Computed values

Crystal, Space group, System, Functional, Remark, Result
CoCuTi, "I4mm, no. 107", -, vdW-DF-cx, -, N(E) within ~0.2 eV of E_F 0.806 states/eV per atom; average v_F 2.007 10⁵ m/s; spin polarization P close to the Fermi level -7.07 %; maximum site-projected spin moment 0.339 Bohr magnetons
TaC (tantalum monocarbide), "P-62m, no. 189", -, rev-vdW-DF2, -, N(E) within ~0.2 eV of E_F 0.642 states/eV per atom
AlMg4Se5, "I4/mmm, no. 139", -, DFT-PBEsol, -, N(E) within ~0.2 eV of E_F 0.090 states/eV per atom
NiIn4, I4/mmm, -, LDA (VWN), -, N(E) within ~0.2 eV of E_F 0.478 states/eV per atom
CrH3 (chromium trihydride), "Pm-3m, no. 221", -, DFT-PBEsol, -, N(E) within ~0.2 eV of E_F 0.393 states/eV per atom; average v_F 4.049 10⁵ m/s; spin polarization P close to the Fermi level 35.35 %; maximum site-projected spin moment 1.581 Bohr magnetons
Au2Hf, "I4/mmm, no. 139", -, DFT-r2SCAN, -, N(E) within ~0.2 eV of E_F 0.487 states/eV per atom; average v_F 3.298 10⁵ m/s
C2Hf3MoN2, "R-3m, no. 166", -, MS-B86bl, "doubtful: the k-mesh, or the interpolation on it, may be too coarse", N(E) within ~0.2 eV of E_F 0.278 states/eV per atom
RuIr4Ni5, P3m1, -, AM05, -, N(E) within ~0.2 eV of E_F 1.557 states/eV per atom; spin polarization P close to the Fermi level -27.01 %; maximum site-projected spin moment 0.646 Bohr magnetons
GaMgPt4Y2, "P-3m1, no. 164", -, DFT (LDA), -, N(E) within ~0.2 eV of E_F 0.433 states/eV per atom
CrS4Ti4, "I4/m, no. 87", -, DFT-PBEsol, -, N(E) within ~0.2 eV of E_F 0.494 states/eV per atom
CeNi, "Cmcm, no. 63", +0.5% strain applied along the [010] axis, HISS, -, N(E) within ~0.2 eV of E_F 0.604 states/eV per atom; average v_F 3.249 10⁵ m/s
Ti2Ni6B, Fm-3m, -, TM, -, N(E) within ~0.2 eV of E_F 1.374 states/eV per atom
PtTi2Zr, "Ama2, no. 40", in the unit cell of Ti2VPt, DFT-HSE06, -, N(E) within ~0.2 eV of E_F 0.744 states/eV per atom
Mo4NiRu, "P3m1, no. 156", -, DFT-PBEsol, -, N(E) within ~0.2 eV of E_F 0.960 states/eV per atom
BaSr4Y4, I4/mmm, -, PBEsol+U+SOC, -, N(E) within ~0.2 eV of E_F 1.817 states/eV per atom
Mg2Hf2Ti, I4/mmm, -, SCAN, -, N(E) within ~0.2 eV of E_F 0.697 states/eV per atom
Nb7Ru, "Im-3m, no. 229", +3% strain applied along the [001] axis, HISS, -, N(E) within ~0.2 eV of E_F 0.903 states/eV per atom; strain energy 8.928 meV per atom; uniaxial stress σ (positive in tension) 6.236 GPa
Ta2Si (ditantalum silicide), "I4/mcm, no. 140", -, DFT (LDA), -, N(E) within ~0.2 eV of E_F 0.572 states/eV per atom
Al6CuNi2, "Immm, no. 71", -, DFT-r2SCAN, -, N(E) within ~0.2 eV of E_F 0.365 states/eV per atom
V6CoPd, Pm-3, -, DFT-r2SCAN, -, N(E) within ~0.2 eV of E_F 1.284 states/eV per atom
ordered Sn0.5Ge2.5Pb, "Pmm2, no. 25", -, PBEsol+SOC, -, N(E) within ~0.2 eV of E_F 0.136 states/eV per atom
Ag3Pt, "Pm-3m, no. 221", shear strain of +3.6% between the [001] and [110] directions, optB86b-vdW, -, N(E) within ~0.2 eV of E_F 0.269 states/eV per atom; average v_F 8.911 10⁵ m/s; strain energy 3.701 meV per atom; shear component of the stress tensor 2.148 GPa
AlHfMg2, "P4/mmm, no. 123", -, DFT-HSE06, -, N(E) within ~0.2 eV of E_F 0.325 states/eV per atom; average v_F 6.651 10⁵ m/s; shear modulus (VRH average) 49.99 GPa; VRH-averaged elastic modulus E 122.9 GPa; C11 114.7 GPa; C12 75.65 GPa
NbCu3Al, Cmcm, -, WC, -, N(E) within ~0.2 eV of E_F 0.465 states/eV per atom